With HSE, we obtain for substitutional Cl on the O site neighboring substitutional C on the Al site (Cl<sub>O</sub>–C<sub>Al</sub>) in sapphire (Al<sub>2</sub>O<sub>3</sub>) (charge +1, spin 1/2, about C1 symmetry, nucleus: O with 1 C at 1.40 Å and 3 Al at 1.95 to 2.18 Å, 1.4 Å from the atom with the most spin) a smallest-magnitude principal value of the ¹⁷O hyperfine tensor of -13.4 MHz, a ¹⁷O A-tensor eigenvalue of intermediate magnitude of -15.7 MHz, a ¹⁷O A-tensor eigenvalue of largest magnitude of -44.3 MHz and a core correction A<sub>1c</sub> to the ¹⁷O Fermi-contact hyperfine coupling of 5.20 MHz.